At the PBE+SOC level, KBiTi2O6 (space group Fm-3m) (at 6 GPa) (remark: doubtful) shows a hole mass (harmonic mean over directions) of 1.474 m_e.
At the DFT-PBEsol level, Si₆TaWZr (space group P2) (-1.5% [010] uniaxial strain) shows a volume of 14.4 Å³ per atom.
According to PBE+D3(BJ), Mg₃S₂Se (space group I4̄m2) (remark: doubtful: it includes the strain energy of another functional's geometry) has a formation energy of -1.41 eV per atom.
According to DFT-PBE, Ga2AlN3 (space group P-3m1) (on the lattice of Sc2AlN3) has an elastic constant C33 of 380.5 GPa and an elastic constant C44 of 56.20 GPa.